Computed values

PET-OMat-S (machine-learned potential) predicts that Nb2WZn (#123) has an average volume per atom of 17 Å3/atom.
PET-MAD-S 1.6 (machine-learned potential) gives Nb3Mo5 (#65) a bulk modulus B of 155 GPa.
MACE-MPA-0 (machine-learned potential) gives Sc2GeO5 (#36) a wavenumber of the lowest-lying optical phonon at the Brillouin zone centre (negative if imaginary) of -33.86 1/cm.
vdW-DF3-opt2 predicts that La2Au (#166) has a formation energy from the elements of -0.4 eV atom⁻¹.
r2SCAN predicts that In5Al2Sb7 (#119) has a computed band gap of 0.5 eV.
PET-OMAD-S (machine-learned potential) gives AgPS (#62) ((001) biaxial strain, ε_∥ = +2.4%, ε_⊥ = 0) an E_strain of 9.252 meV atom⁻¹ and a mean in-plane normal stress in the tension-positive convention of 2.868 GPa.
r2SCAN+SOC predicts that Rb4AlGa3Si2Ge2 (#44) has a computed lowest direct band-gap energy E_dir of 0.242 eV.
rigid-ion Morse (force field) gives ordered Sr0.5Ca0.5O (#166) ((11-20) biaxial strain, ε = -4.5%) an average volume per atom of 14 Å3/atom.